r2SCAN+rVV10 gives Lu-doped rocksalt Al0.67Sc0.33N with 12.5% of the cation sites substituted (stress-free, Al26Sc16Lu6N48 SQS supercell, one configuration) an Al effective coordination number of 5.7, an average first-shell bond length of Al of 2.092 Å, a Sc effective coordination number of 5.8, an average first-shell bond length of Sc of 2.187 Å, a Lu effective coordination number of 5.8 and an average first-shell bond length of Lu of 2.234 Å.
ωB97X-D3(BJ) predicts that the reactant-side complex (MoOF4 + Si(CH3)(OSiH3)3 → MoO(CH3)F3 + SiF(OSiH3)3, gas phase) (singlet; second reactant: a molecular model of a methyl; surface modeled: a low-k organosilicate) has a r(Si–F) for the bond made in the reaction of 3.05 Å and a MBO(Si–F) for the bond formed during the reaction of 0.00.
r2SCAN+rVV10 predicts that Mg and Ti co-doped wurtzite AlN (25% and 25% of cation sites, respectively) (zero pressure, single Al24Mg12Ti12N48 SQS realization, lowest switching path found with all atoms free to move independently, 48 f.u.) (remark: not checked against measurements; its saddle is one of uniform reversal) has a ΔE_sw (switching barrier) of 37.2 meV per formula unit.
r2SCAN + T-matrix and Boltzmann transport gives bismuth at the zinc position in wurtzite zinc oxide (P63mc, no. 186) (+1 charge state, 1 × 10²⁰ defects per cm³, excluding phonon scattering by free carriers) (remark: this method missed its lab check on dopants that give free carriers; the defect's scattering is probably a little low; the longest shear waves are probably too slow) an average rate of phonon scattering by defects at 0.5 THz from bond-stiffness changes alone of 0.32 ns⁻¹ and an average rate of phonon scattering by defects at 1 THz from bond-stiffness changes alone of 4.9 ns⁻¹.
r2SCAN + spin-orbit coupling gives ZrAl3-type Pd3Tl (at the r2SCAN equilibrium geometry) a ballistic-limit conductance per cross-sectional area, current crossing the (001) plane of 0.182 ×10¹⁵ S/m², a ballistic-limit conductance per cross-sectional area, current crossing the (100) plane of 0.205 ×10¹⁵ S/m², a ballistic-limit conductance per cross-sectional area, current crossing the (110) plane of 0.197 ×10¹⁵ S/m², a ballistic-limit conductance per cross-sectional area, current crossing the (101) plane of 0.202 ×10¹⁵ S/m² and a ballistic-limit conductance per cross-sectional area, current crossing the (111) plane of 0.199 ×10¹⁵ S/m².
HSE06 gives the self-trapped-hole peroxide state (q = +2) in a-In-Ga-Zn-O with In:Ga:Zn = 1:3:6 (on atoms within a few Å of an O site at the top of the valence band, originally bonded to Ga at 1.87 Å, Zn at 1.94 Å, Zn at 1.95 Å, Zn at 2.24 Å, Fermi level at the conduction band minimum, against the perfect film) (remark: a learned potential made the glass; not checked against measurements, and a related check on crystals missed; one site in one model) a formation energy of the defect in the +2 charge state of 3.77 eV.
harmonic transition-state theory on r2SCAN+rVV10//rev-vdW-DF2 predicts that the reaction AlH(N(CH3)3)* → AlH* + N(CH3)3* on Rh(111) (remark: the same calculation in rev-vdW-DF2 missed its lab check on barriers; the slab's lower magnetic state isn't used) has a log₁₀ of the forward rate constant k_f (s⁻¹) at 200 °C of -0.9, a log₁₀ of the forward rate constant k_f (s⁻¹) at 300 °C of 1.6, a log₁₀ of the forward rate constant k_f (s⁻¹) at 400 °C of 3.4 and a log10(k_rev/s⁻¹) at 300 °C, per site at unit coverages of 5.4.
RPBE + harmonic transition-state theory on rescaled rev-vdW-DF2 geometries and vibrations predicts that inward diffusion of B at the Ru/Si-terminated CsCl-type RuSi(110) surface (θ_B = 1.4 atoms/nm², lowest surface minimum → lowest subsurface minimum ≤ 2.15 Å deep) (remark: not checked against measurements) has a log10 k (k in s⁻¹) at 200 °C of 11.0, a log10 k (k in s⁻¹) at 300 °C of 11.3 and a log10 k (k in s⁻¹) at 400 °C of 11.6.
a mean-field microkinetic model on r2SCAN+rVV10//rev-vdW-DF2 (worse than guessing on published processes) predicts that thermal ALD of Mo3Si on Si-terminated Mo3Si(110) using MoOCl4, SiHCl3 and H2 in sequence (doses: 10 Pa for 2 s then 100 Pa for 10 s then 100 Pa for 10 s, with 5 s purges) (remark: this model missed its lab check; some by-products' volatility is assumed; saturation is unsure, as dense layers rebuild the surface; self-limited growth, off the film's composition; the amount may depend on the film's assumed reach) has a net Mo gain per ALD cycle at a substrate temperature of 400 °C of 1.9 atoms/nm² and a net Si gain per ALD cycle at a substrate temperature of 400 °C of 3.9 atoms/nm².
RPBE//rev-vdW-DF2 gives the bimolecular surface reaction of Al(CH3)2 and MoO2Br2 adsorbates to Al(CH3)2Br and MoO2Br adsorbates on the (321) face of molybdenum (remark: this method puts whole depositions too far uphill) a reaction energy for separately adsorbed reactants and products of 0.27 eV.
r2SCAN+rVV10 gives the band of the Zn-O stretch of O bonded to two Hf and Zn (mixed with the motion of the slab's own bonds; 2 modes per cell) at the reacting site after the step O-H* + ZnEt2 → O-ZnEt* + C2H6 on hydroxylated (-111)-oriented monoclinic HfO2 surface with 2.3 × 10¹⁴ terminal and 2.3 × 10¹⁴ bridging OH per cm² (supercell cross-section 1.3 nm²) (remark: the product may have lower forms) a mean length of the bonds involved in the stretch of 1.885 Å and a Cartesian force constant of the bonded pair projected onto the bond axis of 10.1 eV/Å².
HSE06 gives a vacancy of O in InGaZnO4 (P2/m) (with its cations ordered, on the O site with 1 Ga + 3 In neighbours at a mean 2.15 Å, net spin 0 μB at charge +2 and 1 μB at charge +1, in a metastable form at charge +1) (remark: one charge is never the lowest (negative U); such values missed their lab check) a Franck–Condon relaxation energy in charge state +2 after a vertical transition from charge state +1 of 0.94 eV, a Huang-Rhys parameter for charge state +2, from the relaxed geometry of charge state +1 of 36, a ħΩ (charge +2, +2/+1 configuration coordinate) of 21 meV, a ħΩ (charge +1, +2/+1 configuration coordinate) of 18 meV and a photoluminescence linewidth at 0 K for recombination of a valence-band hole with the defect in charge state +1 of 0.44 eV.
HSE06 on r2SCAN geometries gives hexagonal GaN (P63mc) with Te substituting for 6.25% of the N atoms (2.7×10²¹ cm⁻³) (regularly spaced neutral dopants, constrained to the pristine r2SCAN cell, no SO coupling) (remark: not checked against measurements; its carriers are neither clearly free nor bound; the conduction band edge is ill-defined) a shift of the lowest split CBM level upon doping of -0.955 eV, a spectral weight of the lowest CBM-derived level of 50 %, a shift with doping of the next-to-lowest level of the split conduction band minimum (CBM) of 0.933 eV and a Bloch spectral weight of the next-to-lowest level of the split CB edge of 36 %.
transition-state theory on rev-vdW-DF2//r2SCAN+rVV10 gives the reaction GeCl2(g) + Cl* → GeCl3* (insertion in a surface bond) at a surface Si atom on Cl-covered Si(111) (1.15 nm² cell) (remark: not checked against measurements) a log10(k_f/s⁻¹) at 800 °C starting from the adsorbed pre-reaction complex of 4.4.
ωB97M-V//ωB97X-D3(BJ) predicts that the gas-phase dissociative electron attachment e⁻ + 2-C5F8 → CF3CFCCCF3 + F⁻ (parent molecule: octafluoro-2-pentyne) (remark: not checked against measurements) has an E_th (thermochemical, 0 K) of 1.09 eV.
B3LYP-D4/C-PCM with no outer waters gives [Ga(C5H7O2)(OH)(H2O)3]⁺ dissolved in water (octahedral, singlet, ligand bound by 2 carbonyl O; ligand, in any protonation state: acetylacetonate) a shortest bond length from Ga to the ligand's carbonyl O of 1.946 Å, a longest bond length from Ga to the ligand's carbonyl O of 1.958 Å, a Ga–OH bond length of 1.858 Å, a shortest Ga–O_w bond distance of 2.087 Å and a longest Ga–OH2 bond length of 2.104 Å.